formula  symmetry  system  theory  remark  result  experiment
trigonal Te(0001) surface  #152  6.0 Å thick film  r²SCAN+rVV10  -  ionization energy 5.8 eV  Te (P3121): ionisation energy 4.9 eV (sum of gap and electron affinity)
Mo3Se4  #166  2D sheet, number of layers: 2  DFT-LDA  -  work function 5.0 eV  -
AlCo2In3Ni2  #107  -  RPBE  -  density of states within about 0.4 eV of the Fermi level 0.544 states/eV per atom; spin polarisation near the Fermi level -5.03 %; largest spin moment on one atom 0.715 μB  -
Ti2TaNbMo2Si12  C2  -  GGA-PBEsol  -  mean distance from Nb to its 10 nearest neighbours 2.662 Å; mean distance from Ta to its 10 nearest neighbours 2.665 Å  -
ordered Sn0.5Ge0.5O2(100) surface  #65  9.7 Å thick film  GGA-PBEsol  -  calculated smallest direct gap 0.650 eV  -
AsClGa2  #31  -  MACE-MPA-0 (machine-learned potential)  doubtful: it relaxed to a cell whose proportions differ from the given one's by over 8%  volume 29 Å³/atom  -
AuCu2Sn  Cmcm  (001) surface, 8.8 Å film  GGA-PBEsol  -  mean distance to the nearest neighbour 2.675 Å; distance between the film's outermost nuclei 6.934 Å; shortest distance between two atoms 2.633 Å  -
fluorite-type CoSi2  Fm-3m  (111) surface, 18.6 Å film  optB86b-vdW  doubtful: it includes the strain energy of another functional's geometry  surface energy 1.7 J/m2  -
ordered Ga0.25Al0.75N(100) surface  #31  6.3 Å thick film  GGA-PBEsol  -  mean distance to the nearest neighbour 1.831 Å; distance between the film's outermost nuclei 4.815 Å; shortest distance between two atoms 1.790 Å  -
BiSbTe3  -  neutral V_Te defect (next to 1 Bi and 2 Sb) in a sheet, 20 atoms per supercell  revPBE+D3(BJ)  doubtful  electron affinity 4.2 eV  -
tetragonal FeZr2  -  -  r²SCAN+rVV10  doubtful: it includes the strain energy of another functional's geometry  energy of formation 0.0 eV/atom  -
HfSSe  C2/m  -  PET-MAD-S 1.6+D3(BJ) (machine-learned potential)  -  energy of formation -1.7 eV/atom  -